Compound	Symmetry	Method	Result
tetragonal SnNa6O5	I4mm	r2SCAN shifted to the HSE06 gap	long-wavelength index of refraction 1.68; optical permittivity ε_opt 2.84; n(589 nm) 1.72; Δn (long-wavelength limit) 0.019; optical anisotropy Δn (589 nm) 0.022; Abbe number Vd 24
monoclinic TcCeSr2O6	P21/c	r2SCAN shifted to the HSE06 gap	long-wavelength index of refraction 2.21; optical permittivity ε_opt 4.89; n(589 nm) 2.34; Δn (long-wavelength limit) 0.005; optical anisotropy Δn (589 nm) 0.006; absorption threshold for vertical transitions at α = 1 μm⁻¹ 2.87 eV
tetragonal U2SrCs2O7	I4/mmm	r2SCAN+U shifted to the HSE06 gap	long-wavelength index of refraction 1.93; optical permittivity ε_opt 3.71; n(589 nm) 1.97; Δn (long-wavelength limit) 0.069; optical anisotropy Δn (589 nm) 0.070; Abbe number Vd 34
In4GeSe4	Pa-3	r2SCAN+rVV10 shifted to the HSE06 gap	long-wavelength index of refraction 2.96; optical permittivity ε_opt 8.74; n(589 nm) 3.37; absorption threshold for vertical transitions at α = 1 μm⁻¹ 1.56 eV; theoretical E_onset − Eg 0.03 eV; absorption threshold for vertical transitions at α = 10 μm⁻¹ 2.69 eV
CeInSn2Br8	P2/m	r2SCAN+U shifted to the HSE06 gap	long-wavelength index of refraction 2.03; optical permittivity ε_opt 4.10; n(589 nm) 2.11; Δn (long-wavelength limit) 0.033; optical anisotropy Δn (589 nm) 0.026; absorption threshold for vertical transitions at α = 1 μm⁻¹ 3.77 eV
rhombohedral AcTl2CsCl6	R3	r2SCAN+rVV10 shifted to the HSE06 gap	long-wavelength index of refraction 1.78; optical permittivity ε_opt 3.16; n(589 nm) 1.82; Δn (long-wavelength limit) 0.020; optical anisotropy Δn (589 nm) 0.022; Abbe number Vd 29
orthorhombic Pu2CsF7	Cmmm	r2SCAN shifted to the HSE06 gap	long-wavelength index of refraction 1.50; optical permittivity ε_opt 2.25; n(589 nm) 1.51; Δn (long-wavelength limit) 0.005; optical anisotropy Δn (589 nm) 0.005; Abbe number Vd 69
monoclinic ScCuRbCl6	C2	r2SCAN+rVV10 shifted to the HSE06 gap	long-wavelength index of refraction 1.71; optical permittivity ε_opt 2.93; n(589 nm) 1.75; Δn (long-wavelength limit) 0.105; optical anisotropy Δn (589 nm) 0.128; Abbe number Vd 23
C17H15NO	P-1	r2SCAN+rVV10 shifted to the HSE06 gap	long-wavelength index of refraction 1.84; optical permittivity ε_opt 3.38; n(589 nm) 1.91; Δn (long-wavelength limit) 0.339; optical anisotropy Δn (589 nm) 0.420; Abbe number Vd 15
monoclinic BiCoO5P	P21/c	r2SCAN+U shifted to the HSE06 gap	long-wavelength index of refraction 1.94; optical permittivity ε_opt 3.75; n(589 nm) 1.98; Δn (long-wavelength limit) 0.040; optical anisotropy Δn (589 nm) 0.044; Abbe number Vd 34
tetragonal Al2CuLiS4	I-4	r2SCAN shifted to the HSE06 gap	long-wavelength index of refraction 2.19; optical permittivity ε_opt 4.78; n(589 nm) 2.26; Δn (long-wavelength limit) 0.021; optical anisotropy Δn (589 nm) 0.025; Abbe number Vd 21
triclinic MnInB2O6	P-1	r2SCAN+U shifted to the HSE06 gap	long-wavelength index of refraction 1.91; optical permittivity ε_opt 3.63; n(589 nm) 1.95; Δn (long-wavelength limit) 0.229; optical anisotropy Δn (589 nm) 0.270; Abbe number Vd 24
monoclinic SnCs2TeS2	C2/m	r2SCAN+rVV10 shifted to the HSE06 gap	long-wavelength index of refraction 2.10; optical permittivity ε_opt 4.40; n(589 nm) 2.23; Δn (long-wavelength limit) 0.288; optical anisotropy Δn (589 nm) 0.412; absorption threshold for vertical transitions at α = 1 μm⁻¹ 2.85 eV
Ca6VO8	I4/mmm	r2SCAN+U shifted to the HSE06 gap	long-wavelength index of refraction 1.85; optical permittivity ε_opt 3.44; n(589 nm) 1.89; Abbe number Vd 28; absorption threshold for vertical transitions at α = 1 μm⁻¹ 3.01 eV; theoretical E_onset − Eg 0.28 eV
triclinic FeSb4O12	P1	r2SCAN+U shifted to the HSE06 gap	long-wavelength index of refraction 2.05; optical permittivity ε_opt 4.20; n(589 nm) 2.26; Δn (long-wavelength limit) 0.084; optical anisotropy Δn (589 nm) 0.216; absorption threshold for vertical transitions at α = 1 μm⁻¹ 2.22 eV
tetragonal MnGe2Te2F2	P-4m2	r2SCAN shifted to the HSE06 gap	long-wavelength index of refraction 3.27; optical permittivity ε_opt 10.7; n(589 nm) 4.46; Δn (long-wavelength limit) 0.445; optical anisotropy Δn (589 nm) 0.988; absorption threshold for vertical transitions at α = 1 μm⁻¹ 2.00 eV
trigonal Bi2KCs2Br9	P-3m1	r2SCAN shifted to the HSE06 gap+SOC	long-wavelength index of refraction 2.12; optical permittivity ε_opt 4.50; n(589 nm) 2.37; Δn (long-wavelength limit) 0.006; optical anisotropy Δn (589 nm) 0.006; absorption threshold for vertical transitions at α = 1 μm⁻¹ 2.44 eV
trigonal YK3As2O6	P-3m1	r2SCAN shifted to the HSE06 gap	long-wavelength index of refraction 1.77; optical permittivity ε_opt 3.14; n(589 nm) 1.81; Δn (long-wavelength limit) 0.067; optical anisotropy Δn (589 nm) 0.075; Abbe number Vd 32
tetragonal CuNaC2	P4/mmm	r2SCAN shifted to the HSE06 gap	long-wavelength index of refraction 2.07; optical permittivity ε_opt 4.29; n(589 nm) 2.27; Δn (long-wavelength limit) 0.701; optical anisotropy Δn (589 nm) 0.907; absorption threshold for vertical transitions at α = 1 μm⁻¹ 2.70 eV
tetragonal ScGeMoO6	P42nm	r2SCAN+U shifted to the HSE06 gap	long-wavelength index of refraction 2.34; optical permittivity ε_opt 5.46; n(589 nm) 2.49; Δn (long-wavelength limit) 0.083; optical anisotropy Δn (589 nm) 0.075; absorption threshold for vertical transitions at α = 1 μm⁻¹ 2.49 eV
orthorhombic MgRb2CsCl5	Immm	r2SCAN+rVV10 shifted to the HSE06 gap	long-wavelength index of refraction 1.61; optical permittivity ε_opt 2.59; n(589 nm) 1.63; Δn (long-wavelength limit) 0.008; optical anisotropy Δn (589 nm) 0.009; Abbe number Vd 52
monoclinic CaSHCl	C2/m	r2SCAN+rVV10 shifted to the HSE06 gap	long-wavelength index of refraction 1.74; optical permittivity ε_opt 3.02; n(589 nm) 1.77; Δn (long-wavelength limit) 0.010; optical anisotropy Δn (589 nm) 0.014; Abbe number Vd 34
Ag2BiF5	Pnma	r2SCAN shifted to the HSE06 gap+SOC	long-wavelength index of refraction 1.84; optical permittivity ε_opt 3.37; n(589 nm) 1.87; Δn (long-wavelength limit) 0.018; optical anisotropy Δn (589 nm) 0.021; Abbe number Vd 32
MnGaIO6	P-31c	r2SCAN shifted to the HSE06 gap	long-wavelength index of refraction 1.95; optical permittivity ε_opt 3.81; n(589 nm) 2.01; Δn (long-wavelength limit) 0.040; optical anisotropy Δn (589 nm) 0.036; Abbe number Vd 22